low-density a-InGaZnO₄ model with ρ = 4.75 g·cm⁻³, O atom (bonded to 2 In, 1 Ga and 1 Zn; 3.62 Å from the defect) at interstitial H (charge +1; as a hydroxyl; nearest metals In at 2.6 Å, In at 2.7 Å, Zn at 3.0 Å, Zn at 3.6 Å and Zn at 3.8 Å)
functional: DFT-r2SCAN
remark: not checked against measurements; a learned potential made the glass; without the cell's charged background, about 0.2 eV higher per unit of positive charge; with the core hole its sign may differ
initial-state O 1s binding-energy shift (relative to its element's mean in the defect-free film): 0.48 eV
initial-state O 1s binding-energy shift (relative to the same atom without the defect): 0.29 eV